Crystal & Symmetry & System & Method & Computed electronic band gap [eV] \\
\hline
Ti6Sn2O & P-3m1 & (0001) surface, 9.4 Å film & SOGGA & 0.00 \\
Ir$_{2}$NiV$_{3}$ & No. 12 & - & PBEsol & 0.00 \\